{"compound": "Ga4TeSe2S", "space_group": "R3m", "method": "PBE+D3(BJ)", "calculated direct gap Eg,dir [eV]": 0.543}
{"compound": "YSc2In2N5", "space_group": "Imm2", "system": "(001) biaxial strain, ε = +2%", "method": "r2SCAN", "calculated direct gap Eg,dir [eV]": 1.525}